DFT results

Task: estimate the GGA-PBEsol result for InGaSb2 (space group Pmm2).
Answer: cell volume per atom 25 Å³ per atom

Task: estimate the GGA-PBEsol result for Pt6SnPb5 (space group R32).
Answer: calculated band-gap energy 0.0 eV

Task: estimate the DFT-LDA result for IrNiCu2 (space group P4mm).
Answer: cell volume per atom 12 Å³ per atom

Q: What does MACE-MPA-0 (machine-learned potential) give for SiGe (space group R-3m) ((0001) in-plane biaxial strain of +1.5%)?
A: The cell volume per atom is 22 Å³ per atom.